Simulation summary

ZnCN2 (I-4m2) was studied in r2SCAN, where its density equals 3.37 g/cm³, its energy above competing phases equals 5 meV/atom and its cohesive energy equals 4.81 eV/atom. Within PBEsol, Ti₅N₄H (I4/m) is found to have a density of 5.33 g/cm³ and a states at Fermi level of 0.40 per eV per atom. BaCaHf2O6 (P42mc) was studied in PBEsol, where its density equals 7.74 g/cm³. Within r²SCAN+rVV10, Cs2SbP (P212121) is found to have a density of 4.38 g/cm³, an energy above competing phases of 47 meV/atom and a cohesive energy of 2.55 eV/atom. Within r²SCAN+U, potassium iron trifluoride (Ibam) is found to have a density of 3.61 g/cm³ and an energy above competing phases of -25 meV/atom. Rb₂KScCl₆ (Fm3̄m) was studied in r²SCAN+rVV10, where its density equals 2.52 g/cm³, its energy above competing phases equals 40 meV/atom and its cohesive energy equals 3.88 eV/atom. Within r²SCAN+rVV10, KBiCo₂O₆ (P312) is found to have a density of 5.23 g/cm³, an energy above competing phases of 60 meV/atom and a cohesive energy of 4.41 eV/atom. CaIn₂Te (P4/mmm) was studied in r²SCAN+rVV10, where its density equals 5.54 g/cm³, its energy above competing phases equals 92 meV/atom, its cohesive energy equals 3.37 eV/atom and its states at Fermi level equals 0.20 per eV per atom. Within r2SCAN, LaZnAsO (R3̄m) is found to have a density of 6.29 g/cm³, an energy above competing phases of 27 meV/atom and a cohesive energy of 4.84 eV/atom. MoZn9 (R-3m) was studied in PBEsol, where its density equals 8.08 g/cm³ and its states at Fermi level equals 0.25 per eV per atom. Ac₃GaO₆ (P2₁/c) was studied in r2SCAN, where its density equals 8.92 g/cm³, its energy above competing phases equals 189 meV/atom and its cohesive energy equals 6.15 eV/atom. LiAgSn2Te3 (R3m) was studied in r²SCAN+rVV10, where its density equals 6.14 g/cm³, its energy above competing phases equals 34 meV/atom and its cohesive energy equals 3.15 eV/atom. SrAuSi₃ (I4mm) was studied in r2SCAN, where its density equals 6.31 g/cm³, its energy above competing phases equals 78 meV/atom and its states at Fermi level equals 0.23 per eV per atom. Within r2SCAN, Cd(SeCN)2 (C2/m) is found to have a density of 3.51 g/cm³, an energy above competing phases of 387 meV/atom and a cohesive energy of 4.26 eV/atom. Ra₂SrCl₆ (I4/mmm) was studied in r²SCAN+rVV10, where its density equals 4.27 g/cm³, its energy above competing phases equals 31 meV/atom and its cohesive energy equals 4.39 eV/atom. Within r2SCAN, AgTi₂(AsO₄)₃ (R3̄c) is found to have a density of 4.01 g/cm³, an energy above competing phases of -12 meV/atom and a cohesive energy of 4.95 eV/atom. gamma'-molybdenum monocarbide (P6₃/mmc) was studied in r2SCAN, where its density equals 8.57 g/cm³, its energy above competing phases equals 231 meV/atom, its cohesive energy equals 6.55 eV/atom and its states at Fermi level equals 0.67 per eV per atom. In experiments on MoC (hexagonal), the density is 9150 kg/m³. AgSiF₅ (I4̄) was studied in r2SCAN, where its density equals 4.14 g/cm³, its energy above competing phases equals 55 meV/atom and its cohesive energy equals 4.44 eV/atom. Within r2SCAN, bismuth mononitride (P6₃/mmc) is found to have a density of 10.79 g/cm³, an energy above competing phases of 1023 meV/atom and a states at Fermi level of 0.16 per eV per atom. La2Al2I (P63/mmc) was studied in r²SCAN+rVV10, where its density equals 5.19 g/cm³, its energy above competing phases equals -47 meV/atom, its cohesive energy equals 4.41 eV/atom and its states at Fermi level equals 0.36 per eV per atom. LiCo₂P₂ (I4/mmm) was studied in r2SCAN, where its density equals 5.06 g/cm³, its energy above competing phases equals -11 meV/atom, its cohesive energy equals 4.18 eV/atom and its states at Fermi level equals 0.43 per eV per atom. lithium fluorosilicate (P321) was studied in r2SCAN, where its density equals 2.99 g/cm³, its energy above competing phases equals -78 meV/atom and its cohesive energy equals 4.84 eV/atom. Experimentally, Li2SiF6 (P321) has a density of 2.8 g/cm³ (hexagonal). ZnC2PH6Cl (Cmc21) was studied in r²SCAN+rVV10, where its density equals 1.96 g/cm³, its energy above competing phases equals 41 meV/atom and its cohesive energy equals 3.64 eV/atom. Within r2SCAN, cubic barium disilicide is found to have a density of 4.20 g/cm³, an energy above competing phases of 21 meV/atom and a cohesive energy of 4.23 eV/atom. When BaSi2 (orthorhombic BaSi2 type, Pnma) is measured, the density is 3.54 g/cm³.